Simulation summary

trigonal CuNiSb<sub>2</sub> (P-3m1) by MS2 → density of states within about 0.2 eV of the Fermi level 0.371 states/eV per atom, mean Fermi velocity 7.516 10⁵ m/s